Computed values

Ba4Hf3O10 [I4/mmm, no. 139] by HSE06 => calculated band gap 5.18 eV
Ta2CN [P3m1, no. 156] by MS1 => calculated band gap 0.00 eV